DFT results

- V5Ru3 (space group P4/mmm): r2SCAN-L density of states within about 0.2 eV of the Fermi level 1.122 states/eV per atom
- cubic ZrPdCuTl (space group F4̄3m): DFT-PBEsol density of states within about 0.2 eV of the Fermi level 0.378 states/eV per atom, mean Fermi velocity 4.946 10⁵ m/s
- B1 InP: WC bulk modulus 84 GPa [expt.: bulk modulus 130 GPa (NaCl, high-pressure phase, extrapolated to zero pressure, ADXD)]
- tetragonal LiCd₂InSe₄ (space group I4̄2m): evGW@r2SCAN calculated smallest direct gap 2.511 eV
- ZrB12 (space group Fm-3m): DFT-r2SCAN lowest optical phonon at the zone centre (negative if imaginary) 195.9 cm⁻¹
- Ag2ZnSiS4 (space group Pc): PET-MAD-S 1.6 (machine-learned potential) formation energy -0.6 eV/atom
- rhombohedral Na₄KI₅ (space group R3̄m): DFT-HSE06 density 3.507 g/cm³, mean distance to the nearest neighbour 3.286 Å, lattice constant a 4.668 Å, lattice constant c 57.62 Å, mean distance from the K site to its 6 nearest neighbours 3.500 Å
- orthorhombic LiO₃ (space group Imm2), [010]–[100] shear strain: +3.6%: vdW-DF-cx density of states within about 0.2 eV of the Fermi level 0.200 states/eV per atom, mean Fermi velocity 3.360 10⁵ m/s, energy relative to the unstrained cell 1.183 meV/atom, shear stress 1.111 GPa
- orthorhombic TiCoSi (space group Pnma): LAK density of states within about 0.4 eV of the Fermi level 0.684 states/eV per atom
- rhombohedral GeTiSe₃ (space group R3̄), external pressure of 4.5 GPa: r2SCAN+D3(BJ) change in volume -9.014 %
- orthorhombic BaAg₂SnSe₂Te₂ (space group Fmm2): DFT-PBEsol density of states within about 0.2 eV of the Fermi level 0.033 states/eV per atom
- rhombohedral BaGeO₃ (space group R3̄m), constrained to the BaSiO₃ lattice: DFT-PBEsol bulk modulus 197 GPa
- rhombohedral Al₄B₃P₃As₄ (space group R3m), +0.75% strain applied along the [0001] axis: DFT-PBEsol (remark: doubtful: the gap is so narrow that the bands may be inverted) electron effective mass 0.32 m_e
- hexagonal Ta₄SnC₂As (space group P6̄m2): HSE12s density of states within about 0.2 eV of the Fermi level 0.322 states/eV per atom
- monoclinic MnPt₂Co₃ (space group C2/m), +0.75% strain applied along the [010] axis: DFT-r2SCAN magnetic moment 1.8 μB/atom
- cubic YGaBr₆ (space group Fm3̄m): DFT-r2SCAN bulk modulus 35 GPa